Simulation summary

MACE-MPA-0 (machine-learned potential) gives the (11-20) surface of Mg4IrPdIn2 (space group P-6m2) (11.5 Å film) a surface energy γ of 0.84 J m⁻².